crystal & symmetry & system & method & remark & result \\
\hline
Zn2CdSTe2 & No. 21 & - & MS-B86bl & doubtful: the gap is so narrow that the bands may be crossed or inverted & theoretical minimum direct energy gap 0.242 eV \\
C6H12N2PdS4 & No. 2 & pressure: 1.5 GPa & rev-vdW-DF2 & doubtful & CBM effective mass 4.76 m_0 \\
MgTiCu4 & F-43m & - & DFT (r2SCAN) & - & DOS within ~0.2 eV of EF 0.522 states/eV per atom \\
Al4InN2As3 & No. 160 & in the unit cell of InGa4N2As3 & hybrid DFT (HSE06) & - & DOS within ~0.2 eV of EF 0.059 states/eV per atom \\
GaLiRh4Ge2 & No. 123 & - & DFT (r2SCAN) & - & theoretical energy band gap 0.0 eV \\
InPd2Pt3 & No. 70 & (001)-plane biaxial strain: -1% & DFT (r2SCAN) & - & maximum distance from Pt to its first-shell neighbors 2.857 Å; relative change in the (001) interplanar spacing 1.184 % \\
Cs2SnF6 & Fm-3m & on the lattice of Cs2GeF6 & DFT (PBEsol) & - & average nearest-neighbour interatomic distance 2.249 Å; mean distance d_avg of the 6 nearest atoms from the Sn site 1.986 Å \\
VNbSc2O8 & No. 119 & in the unit cell of Y2NbVO8 & hybrid DFT (HSE06) & - & theoretical minimum direct energy gap 4.506 eV \\